Ru2Al3 (I4/mmm), Cr migration by the vacancy mechanism, on Al's site, paired with a vacancy of Al by r2SCAN (remark: this method missed its lab check; an upper bound) → extrinsic diffusion activation energy (fixed vacancy concentration) 0.87 eV